TaNiPd2 (Pmmn) was studied in DFT-r2SCAN, where its absorption of a small sphere in water (400 to 700 nm) equals 9.0 μm²/μm³ and its absorption of a small sphere in water (700 to 1350 nm) equals 3.5 μm²/μm³.
Within DFT-r2SCAN, LaGaGe (Cc) is found to have an absorption of a small sphere in water (400 to 700 nm) of 14 μm²/μm³ and an absorption of a small sphere in water (700 to 1350 nm) of 5.5 μm²/μm³.
Nb3Rh2Pd (P4/mmm) was studied in DFT-r2SCAN, where its absorption of a small sphere in water (400 to 700 nm) equals 12 μm²/μm³ and its absorption of a small sphere in water (700 to 1350 nm) equals 4.1 μm²/μm³.
Hf5TaN6 (C2/m) was studied in DFT-r2SCAN, where its absorption of a small sphere in water (400 to 700 nm) equals 31 μm²/μm³ and its absorption of a small sphere in water (700 to 1350 nm) equals 1.1 μm²/μm³.
LaZnSb (P3m1) was studied in r2SCAN+rVV10, where its absorption of a small sphere in water (400 to 700 nm) equals 13 μm²/μm³ and its absorption of a small sphere in water (700 to 1350 nm) equals 4.0 μm²/μm³.
HfSn2 (Fddd) was studied in DFT-r2SCAN, where its absorption of a small sphere in water (400 to 700 nm) equals 11 μm²/μm³ and its absorption of a small sphere in water (700 to 1350 nm) equals 5.0 μm²/μm³.
MnFeSb (F-43m) was studied in DFT-r2SCAN, where its absorption of a small sphere in water (400 to 700 nm) equals 15 μm²/μm³ and its absorption of a small sphere in water (700 to 1350 nm) equals 7.3 μm²/μm³.
La2PdSn3 (Pmm2) was studied in DFT-r2SCAN, where its absorption of a small sphere in water (400 to 700 nm) equals 16 μm²/μm³ and its absorption of a small sphere in water (700 to 1350 nm) equals 5.1 μm²/μm³.